{"compound": "Y2ScAlO6", "space_group": "R-3", "method": "WC", "hole effective mass (harmonic mean over directions) [m0]": 0.983}
{"compound": "HfS2Se2Sn", "system": "2D sheet", "method": "HSE", "remark": "doubtful: the gap is so narrow that the bands may be crossed or inverted", "calculated energy band gap [eV]": 0.14}
{"compound": "Au2Y", "space_group": "No. 139", "system": "constrained to the ScAu2 lattice", "method": "GGA-PBEsol", "density of states within about 0.2 eV of the Fermi energy [states/eV per atom]": 0.332, "avg. Fermi velocity vF [10⁵ m/s]": 6.829}
{"compound": "lithium indate", "space_group": "No. 123", "method": "vdW-DF2", "density of states within about 0.2 eV of the Fermi energy [states/eV per atom]": 0.197, "avg. Fermi velocity vF [10⁵ m/s]": 2.140, "C11 [GPa]": 203.2, "C12 [GPa]": 106.3, "C13 [GPa]": 6.70, "C33 [GPa]": 249.7}
{"compound": "BiNa2O6Sb", "space_group": "No. 146", "method": "PBE+D3(BJ)", "electron band mass [m0]": 0.41}
{"compound": "AlBiO3", "space_group": "No. 160", "system": "+1% equibiaxial strain in (0001)", "method": "DFT-LDA", "hole effective mass (harmonic mean over directions) [m0]": 1.387, "energy difference ΔE with respect to the unstrained lattice [meV atom⁻¹]": 2.880, "average in-plane stress (tensile positive) [GPa]": 4.212}
{"compound": "CuGeO4Zn2", "space_group": "No. 160", "method": "SevenNet-0 (machine-learned potential)", "bulk modulus [GPa]": 103}
{"compound": "ordered GaP0.5Sb0.5", "space_group": "No. 115", "method": "DFT-LDA", "remark": "doubtful: the gap is so narrow that the bands may be crossed or inverted", "calculated minimum direct band gap [eV]": 0.025}